Simulation summary

Mo((CH3)3CN)2(N(CH3)2)2 adsorbed on Mo(110) precovered with 4.6 CO per nm², 1.75 nm² cell
functional: r2SCAN+rVV10//rev-vdW-DF2
remark: the same calculation in rev-vdW-DF2 missed its lab check on clean surfaces
energy of adsorption (negative = exothermic): -5.10 eV
change in E$_{ads}$ with respect to the pristine surface (positive = less strongly bound): 0.18 eV

MoO$_2$Cl$_2$ adsorption complex on clean Ru(10$\bar{1}$0), intact molecule, surface coverage 1.09 nm^-2
functional: r2SCAN+rVV10
remark: this method missed its lab check; at best metastable, as a reacted form is lower in r2SCAN+rVV10
adsorption energy, defined as E(adsorbate/surface) − E(surface) − E(free adsorbate): -4.95 eV

Al(CH$_3$)F$_2$ on Pt(111)
functional: rev-vdW-DF2
remark: this method missed its lab check; a bond is so stretched that an adsorbate may be little more than its pieces
energy of adsorption (negative = exothermic): -1.76 eV
formation energy referenced to solid Al and gas-phase CH$_4$, HF and H$_2$: -3.81 eV

AlI3 adsorbed on Al/Co-terminated CoAl(110) precovered with 6.6 CO per nm², 0.91 nm² cell
functional: r2SCAN+rVV10//rev-vdW-DF2
remark: the same calculation in rev-vdW-DF2 missed its lab check on clean surfaces; the slab's lower magnetic state isn't used
energy of adsorption (negative = exothermic): -1.69 eV

CH$_3$CHCHC(CH$_3$)O adsorbed on Al/Cu-terminated θ-CuAl$_2$(101)
functional: RPBE//rev-vdW-DF2
remark: the same calculation in rev-vdW-DF2 missed its lab check
energy of adsorption (negative = exothermic): -0.54 eV
formation energy taking CH$_4$(g), H$_2$O(g) and H$_2$(g) as reference states: 5.42 eV

CH$_3$CH$_2$I on (111)-oriented rhodium with a preadsorbed MeCp density of 1.9 × 10¹⁴ cm⁻², slab cell with a surface area of 1.57 nm²
functional: r2SCAN+rVV10//rev-vdW-DF2
remark: the same calculation in rev-vdW-DF2 missed its lab check on clean surfaces; the slab's lower magnetic state isn't used
energy of adsorption (negative = exothermic): -1.35 eV

AlCl$_3$ on Ir(111) with 4.8 preadsorbed AlCl per nm², slab cell with a surface area of 1.03 nm²
functional: rev-vdW-DF2
remark: this method missed its lab check on clean surfaces; an adsorbed state may be short-lived
energy of adsorption (negative = exothermic): -2.10 eV
change in E$_{ads}$ with respect to the pristine surface (positive = less strongly bound): -0.04 eV

EtCOOH adsorbed on bare monoclinic ZrO2(-111), intact molecule, surface coverage 0.75 nm^-2
functional: rev-vdW-DF2//r2SCAN+rVV10
remark: at best metastable, as a reacted form is lower in r2SCAN+rVV10; a bond of the surface opens
adsorption energy, defined as E(adsorbate/surface) − E(surface) − E(free adsorbate): -1.59 eV